Calculated properties

F4̄3m CdSe(110) covered by Ia3̄d Y₃Al₅O₁₂(110)
functional: r²SCAN+rVV10 with HSE06 band edges
hole barrier from Y₃Al₅O₁₂ into CdSe: -1.81 eV
electron barrier from CdSe into Y₃Al₅O₁₂: 3.04 eV

P3̄m1 SnSe₂(0001) covered by F4̄3m CdTe(110)
functional: r²SCAN+rVV10 with HSE06 band edges
hole barrier from CdTe into SnSe₂: 0.828 eV
electron barrier from SnSe₂ into CdTe: 0.851 eV